crystal, symmetry, case, method, formation energy [eV/atom], expt.
La3AcAl4O12, Cmmm, -, HSE, -3.43, -
F8 In1 Ta1, P-3, -, r2SCAN+rVV10, -3.23, -
FeBeSi, I4mm, -, r²SCAN, -0.25, -
Be1 Mn1 O2, P41212, -, r2SCAN+U, -2.44, -
As2 Ni1 S4, P21/m, -, r2SCAN+rVV10, -0.25, -
Al2 N3 Sc1, Imm2, -, r²SCAN, -1.76, -
InF3, P6322, no spin, r²SCAN, -2.80, "InF3 (R-3c): formation enthalpy = -1189.9 kJ/mol, or -3.0831 eV/atom (298 K)"
Ba1 S5 Sr1 Y2, Cmcm, -, r²SCAN, -2.44, -
Be3 Mg1 O4, Cc, -, r²SCAN, -2.90, -
N8 Sr4 Ti3 V1, P4mm, -, revTPSS, -1.33, -
Cu1 Ru2 Sn1, P3, -, r²SCAN, 0.03, -
Ba1 Cr1 Hf1 O6, P-421m, -, r²SCAN, -2.81, -
Cu6B12O25, P1, -, r2SCAN+U, -2.07, -
CaMnBeP2, P21/c, -, r²SCAN, -0.90, -
Al3 Ge3 Ni1, R-3m, -, r²SCAN, -0.16, -
Ag2 Bi2 Cs3 Li1, C2/m, -, r²SCAN, -0.43, -
Na2O, Fm-3m, -, SCAN, -1.40, formation enthalpy = -415.9 kJ/mol (298 K)
InBS3, P61, -, r2SCAN+rVV10, -0.61, -
Fe1 Ir2 Mn3, Amm2, -, r²SCAN, -0.30, -
TaSe5, P21, no spin, r2SCAN+rVV10, -0.42, -
Fe4 Ga2 O9, C2/m, -, r²SCAN, -1.78, -
Au1 Ga1 Hf1, Pnma, -, r²SCAN, -0.56, -
MoS4, Cmmm, -, rev-vdW-DF2, 0.06, -
Ga1 La1 O2, R-3m, -, r²SCAN, -2.70, -
Li2 Ni1 O12 P4, Pnma, -, HSE, -2.26, -
Sn2 W3, Pmmn, -, r²SCAN, 0.08, -
ZnI2, I-42d, -, r²SCAN, -0.71, ZnI2 (I41/acd): formation enthalpy = -208 kJ/mol (298 K)
PbSn3Se4, Pm-3m, -, r2SCAN+rVV10, -0.49, -
TaCo2As3, P-6m2, no spin, r2SCAN+rVV10, -0.33, -
Y2ZrN2S2, P2/c, -, r2SCAN+rVV10, -2.16, -
LiAg2F6, P321, -, r²SCAN, -1.67, -
Al1 Gd1 O2, P-3, -, r²SCAN, -3.02, -